Task: estimate the transition-state theory on rev-vdW-DF2//r2SCAN+rVV10 result for the reaction O-H* + SiH3Me → O-SiH2Me* + H2 (SiH3Me = methylsilane) on amorphous SiO2 with 4.1 OH per nm² (1.45 nm² cell, gas at 10 Pa) (remark: not checked against measurements; one patch of a glass that a learned potential made; the slab has a lower form).
Answer: log10(k_des/s⁻¹) of the gaseous product at 250 °C 12.2

Q: What does transition-state theory on r2SCAN+rVV10 give for the reaction [C4H9S]* + MoCl5 → Cl* + [C4H9S]MoCl4 at a full inhibitor layer of butanethiol (bound by BuSH → C4H9S* + H*; 0.8 per nm²) on HfO2 (amorphous, bare surface) (1.19 nm² cell, gas at 10 Pa) (remark: not checked against measurements; one patch of a glass that a learned potential made; with estimated vibrations)?
A: The log10(k_des/s⁻¹) of the gaseous product at 400 °C is 10.7 and the log10 of the reactive sticking coefficient at 400 °C is 0.0.

Q: What does transition-state theory on optB88-vdW//r2SCAN+rVV10 give for the reaction N-H* + SiMe2(nBu)(NMe2) → N-SiMe2(nBu)* + HNMe2 (SiMe2(nBu)(NMe2) = butyl(dimethylamino)dimethylsilane) on a-Si3N4 with 4.3 NH2/nm² and 4.3 NH/nm² (2.33 nm² cell, gas at 10 Pa) (remark: not checked against measurements; its edge-sharing tetrahedra may be unusually reactive; one patch of a glass that a learned potential made; the slab has a lower form)?
A: The log10(k_des/s⁻¹) of the gaseous product at 250 °C is 13.0.

Task: estimate the transition-state theory on optB88-vdW//r2SCAN+rVV10 result for the reaction [C2H5O]* + MoO2Cl2 → Cl* + [C2H5O]MoO2Cl at a full inhibitor layer of ethanol (bound by EtOH + OH* → C2H5O* + H2O; 5.4 per nm²) on a-Al2O3 (7.2 OH/nm²) (1.11 nm² cell, gas at 10 Pa) (remark: not checked against measurements; one patch of a glass that a learned potential made; the separated products may be too high; the slab has a lower form; with estimated vibrations).
Answer: log10(k_des/s⁻¹) of the gaseous product at 400 °C 13.1

Q: What does transition-state theory on r2SCAN+rVV10 give for the reaction O-H* + HfCl4 → O-HfCl3* + HCl at a full inhibitor layer of pyridine (bound by pyridine + H* → C5H6N*; 1.4 per nm²), less one molecule per cell, on a-TiO2 (4.1 OH/nm²) (1.46 nm² cell, gas at 10 Pa) (remark: not checked against measurements; one patch of a glass that a learned potential made; with estimated vibrations)?
A: The log10(k_des/s⁻¹) of the gaseous product at 250 °C is 12.2 and the log10 of the reactive sticking coefficient at 250 °C is 0.0.